| Compound | Symmetry | Case | Method | Magnetic moment [μB/atom] |
|---|---|---|---|---|
| Co2MgCa2 | Immm, no. 71 | lattice fixed to that of Ca2MgRh2 | HSE06 | 0.65 |
| BaRhSO6 | P312 | +1.5% shear strain between [0001] and [11-20] | N12 | 0.11 |